| formula | space group | case | functional | remark | result |
|---|---|---|---|---|---|
| tantalum zirconium molybdenum phosphide Ta2ZrMoP4 | Pmm2 | in the Ta2NbMoP4 lattice | rMS-RPBEl | - | DOS near EF (about ±0.2 eV) 0.247 states/eV per atom |
| V3Nb3Pt2 | R32 | - | BLYP | doubtful: the average over energy may be far from the value at the Fermi level itself, and can even change the other way | DOS near EF (about ±0.2 eV) 1.508 states/eV per atom |
| Au2Nb3 | I4/mmm | at 3 GPa | DFT (r2SCAN) | - | DOS near EF (about ±0.2 eV) 0.820 states/eV per atom |
| TiNbVW intermetallic | F-43m | P = 1.5 GPa | r2SCAN+D3(BJ) | - | DOS near EF (about ±0.2 eV) 1.563 states/eV per atom; mean Fermi speed 3.969 10⁵ m/s |
| MgHfIrGa intermetallic | F-43m | - | BLYP | - | DOS near EF (about ±0.2 eV) 0.485 states/eV per atom; mean Fermi speed 4.978 10⁵ m/s |
| molybdenum carbide Mo2C | Pnnm | - | DFT (r2SCAN) | - | DOS near EF (about ±0.2 eV) 0.551 states/eV per atom; intraband plasma frequency ωp (isotropic average) 6.117 eV; ρ0λ averaged over transport directions 7.654 10⁻¹⁶ Ω m² |
| tantalum nickel germanide TaNiGe | P-6m2 | - | WC | - | DOS near EF (about ±0.2 eV) 0.661 states/eV per atom; mean Fermi speed 2.242 10⁵ m/s |
| Ta2AlC | R3m | on the lattice of V2AlC | DFT (LDA) | - | DOS near EF (about ±0.2 eV) 0.247 states/eV per atom; mean Fermi speed 6.864 10⁵ m/s |